First-principles data

hexagonal PbInLa6Ge in P-6, No. 174 by WC (remark: doubtful: it includes the strain energy of another functional's geometry) → energy relative to the composition-weighted average of La6InGe2 and La6InPb2 in their P-62m forms 2.433 meV atom⁻¹